Calculated properties

optB88-vdW gives SrGeF₆(112̄0) surface (R3̄m, #166) (slab thickness = 7.1 Å) an E_vac − E_VBM of 9.43 eV.
r2SCAN+rVV10 gives an ultrathin sheet of AlInS₃ (Cmc2₁, #36) (2 ML) an E_vac − E_VBM of 7.16 eV.
rVV10 gives a sheet of VSe2H (R3m) (5 layers) (remark: doubtful) an E_vac − E_VBM of 5.46 eV.
r2SCAN gives the (100) surface of ZrHgS2 (C2/c) (6.2 Å film) an E_vac − E_VBM of 5.74 eV.
PBEsol predicts that LaK₃F₆(010) surface (C2/m, #12) (slab thickness = 6.7 Å) has an E_vac − E_VBM of 7.12 eV.
PBEsol gives SnZn₂O₄(110) surface (Cmmm, #65) (slab thickness = 9.6 Å) an E_vac − E_VBM of 6.56 eV. When SnZn2O4 (Fd-3m) is measured, the ionisation energy is 7.94 eV.
HSE06 gives the (010) surface of Ba4SbBr5 (C2/m) (9.8 Å film) an E_vac − E_VBM of 4.29 eV.
r2SCAN+D3(BJ) gives Cd₂MgO₃(100) surface (Cmc2₁, #36) (slab thickness = 15.8 Å) an E_vac − E_VBM of 6.01 eV.
vdW-DF2 gives InMnCsCl₆(112̄0) surface (P312, #149) (slab thickness = 6.5 Å) an E_vac − E_VBM of 6.46 eV.
HSE06 predicts that a film, in (010) orientation, of Sn₂Pb₃Se₅ (≈9-Å-thick layer, film plane {100} in the underlying cubic frame) has an E_vac − E_VBM of 4.41 eV.
MS1 gives a sheet of CaSb2F12 (P-1) (1 layer) an E_vac − E_VBM of 11.14 eV.
HISS+SOC predicts that the (110) surface of Sr2V2O7 (C2/m) (11.8 Å film) has an E_vac − E_VBM of 7.81 eV.
PBEsol+D3(BJ) gives the (010) surface of Ga3Al2P2Sb3 (Cm) (8.3 Å film) an E_vac − E_VBM of 4.85 eV.
PBEsol predicts that ScYN₂(101̄0) surface (R3̄m, #166) (slab thickness = 3.8 Å) has an E_vac − E_VBM of 3.52 eV.
PBEsol+D3(BJ) predicts that the (110) surface of Mg2ZnO3 (Cmc21) (9.8 Å film) has an E_vac − E_VBM of 5.93 eV.
HSE06 predicts that Cu₂UP₂(112̄0) surface (P3̄m1, #164) (slab thickness = 7.7 Å) has an E_vac − E_VBM of 4.14 eV.
HSE06 predicts that LuLaO₃(101̄1) surface (R3̄, #148) (slab thickness = 9.6 Å) has an E_vac − E_VBM of 4.77 eV.
LDA gives ZnCaPH(112̄0) surface (R3̄m, #166) (slab thickness = 6.0 Å) an E_vac − E_VBM of 3.99 eV.
LDA predicts that the (010) surface of MgHgZnS3 (Imm2) (8.0 Å film) has an E_vac − E_VBM of 6.05 eV.
PBEsol gives the (100) surface of Hg4ZnSe4Te (Imm2) (8.6 Å film) an E_vac − E_VBM of 5.26 eV.
BEEF-vdW predicts that ordered Mg₀.₂Cd₀.₈Se(100) surface (I4̄, #82) (slab thickness = 4.8 Å) has an E_vac − E_VBM of 6.04 eV.
HSE06 gives the (11-20) surface of Pb3CdSnS5 (R3m) (4.1 Å film) an E_vac − E_VBM of 5.35 eV.
HSE12 gives TiV₂O₅(001) surface (Cmcm, #63) (slab thickness = 14.6 Å) an E_vac − E_VBM of 5.30 eV.
HSE06 gives ZnTl₂F₄(100) surface (I4/mmm, #139) (slab thickness = 4.1 Å) an E_vac − E_VBM of 7.46 eV.
SCAN+rVV10 predicts that a film, in (010) orientation, of LaPTe (approximately 8 Å thick, indexed in the ordered unit cell, with Se on the outermost Te sites) has an E_vac − E_VBM of 4.19 eV.
PBEsol gives AuSrAs(110) surface (I4₁md, #109) (slab thickness = 12.4 Å) an E_vac − E_VBM of 3.73 eV.
LDA predicts that a sheet of Sn2PtSe6 (C2/m) (2 layers) has an E_vac − E_VBM of 5.77 eV.
PBEsol gives WZn₂O₄(001) surface (C2/c, #15) (slab thickness = 10.8 Å) (remark: doubtful: the cells may differ in a second way, such as a distortion that only some of them made, so their differences needn't come from the stated change) an E_vac − E_VBM of 5.20 eV.
LDA predicts that an ultrathin sheet of InSnSbTe₄ (R3m, #160) (1-layer) (remark: doubtful) has an E_vac − E_VBM of 5.35 eV.
HISS gives GaInNSb(100) surface (Pmn2₁, #31) (slab thickness = 7.6 Å) (remark: doubtful: this k-mesh is coarse for a metal) an E_vac − E_VBM of 5.47 eV.
rVV10 gives an ultrathin sheet of SnTeS₄ (C2/m, #12) (2 ML) an E_vac − E_VBM of 6.17 eV.
PBEsol gives the (11-20) surface of SrAgP (P63/mmc) (6.5 Å film) an E_vac − E_VBM of 3.99 eV.